DFT results

HfO2: polar orthorhombic HfO2 with 1 C and 3 Si added, and 3 Hf removed, structure d668aa by PBEsol -> E − E_initial -0.01 eV